Simulation summary

- third transition state in the aqueous cleavage of the Si-N bond of Si(NH2)F2-NH2 (a cluster model of silicon nitride) by water, 3 further explicit waters, in pure water, associative path; at this point: 2 H transfers: B3LYP-D4/C-PCM interatomic distance r(Si-N) for the bond to the departing group 1.785 angstrom, absolute value of the imaginary frequency 737 cm^-1
- sixth transition state in the aqueous cleavage of the Si-N bond of Si(NH2)2(OH)-NHSiH3 (a cluster model of silicon nitride) by water (helped by H2PO4⁻), 3 further explicit waters, etchant at 1 mol/L, associative path; at this point: H transfer: B3LYP-D4/C-PCM interatomic distance r(Si-N) for the bond to the departing group 1.732 angstrom, absolute value of the imaginary frequency 929 cm^-1
- fifth transition state in the aqueous cleavage of the Si-N bond of Si(NH2)3-NH2 (a cluster model of silicon nitride) by HF with H3O⁺, 3 further explicit waters, etchant at 1 mol/L, its parts already together, associative path; at this point: Si-N breaks: B3LYP-D4/C-PCM interatomic distance r(Si-N) for the bond to the departing group 2.875 angstrom, absolute value of the imaginary frequency 92 cm^-1
- second intermediate minimum on the reaction path for Si–N bond rupture by H2O with H₃PO₄ assistance in the water-solvated SiN_x model cluster Si(NH₂)₃-NH₂, 3 further explicit waters, etchant at 1 mol/L, associative path; at this point: adduct: B3LYP-D4/C-PCM interatomic distance r(Si-N) for the bond to the departing group 1.937 angstrom, new Si–O bond length 1.942 angstrom, bond angle between the newly attached and departing groups 177 °
- first transition state in the aqueous cleavage of the Si-N bond of SiH2(NH2)-NHSiH3 (a cluster model of hydrogen-rich nitride or polysilazane) by water, 3 further explicit waters, in pure water, associative path; at this point: Si-O forms: B3LYP-D4/C-PCM interatomic distance r(Si-N) for the bond to the departing group 1.701 angstrom, absolute value of the imaginary frequency 75 cm^-1, bond-forming Si–O distance 2.781 angstrom, bond angle between the attacking and departing groups 75 °
- gaseous Si(NMe2)3⁺, singlet, cation of: tris(dimethylamido)silicon: ωB97X-D3(BJ) center-to-ligand Si-N separation 1.653 angstrom, nitrogen–silicon–nitrogen angle 120 °
- third intermediate in the aqueous cleavage of the Si-N bond of Si(NH2)2-NH in the ring Si(NH2)2NH(SiH2NH) (a cluster model of silicon nitride) by water (helped by H3PO4), 3 further explicit waters, etchant at 1 mol/L, associative path; at this point: adduct: B3LYP-D4/C-PCM interatomic distance r(Si-N) for the bond to the departing group 2.026 angstrom, new Si–O bond length 1.627 angstrom, bond angle between the newly attached and departing groups 94 °
- the fourth transition state in the aqueous cleavage of the Si-N bond of SiF3-N(SiH3)2 (a cluster model of silicon nitride) by NH2OH (by its O), 3 further explicit waters, etchant at 1 mol/L, associative path; at this point: Si-N breaks: B3LYP-D4/C-PCM interatomic distance r(Si-N) for the bond to the departing group 2.602 angstrom, absolute value of the imaginary frequency 106 cm^-1
- second transition state in the aqueous cleavage of the Si-N bond of Si(NH2)3-NHSiH3 (a cluster model of silicon nitride) by HF with H3O⁺, 3 further explicit waters, etchant at 1 mol/L, its parts already together, associative path; at this point: Si-O forms: B3LYP-D4/C-PCM interatomic distance r(Si-N) for the bond to the departing group 1.727 angstrom, absolute value of the imaginary frequency 47 cm^-1, bond-forming Si–O distance 2.618 angstrom, bond angle between the attacking and departing groups 174 °
- third intermediate in the aqueous cleavage of the Si-N bond of Si(NH2)3-NH2 (a cluster model of silicon nitride) by water (helped by H3PO4), 3 further explicit waters, etchant at 1 mol/L, associative path; at this point: adduct: B3LYP-D4/C-PCM interatomic distance r(Si-N) for the bond to the departing group 1.977 angstrom, new Si–O bond length 1.677 angstrom, bond angle between the newly attached and departing groups 91 °
- the second intermediate in the aqueous cleavage of the Si-N bond of Si(SiH3)(NH2)2-NHSiH3 (a cluster model of silicon-rich nitride) by HF2⁻, 3 further explicit waters, etchant at 1 mol/L, associative path; at this point: adduct: B3LYP-D4/C-PCM interatomic distance r(Si-N) for the bond to the departing group 1.848 angstrom
- gas-phase reaction Al(CH3CH(CH3)O)(CH3)2 + cyclo[NHSiH2NHSiH2] → Al(NHSiH2NHSiH2CH3)(CH3CH(CH3)O)(CH3), second reactant: a molecular model of a silazane ring of two Si; surface modeled: silicon nitride: ωB97X-D3(BJ) (remark: a structure keeps a stray imaginary mode) d(Si–N) of the reacting bond in the second reactant 1.73 angstrom, Mayer bond index for the Si-N bond that reacts in the second reactant 1.05, Hirshfeld stockholder charge on the Si atom where the second reactant reacts 0.42 e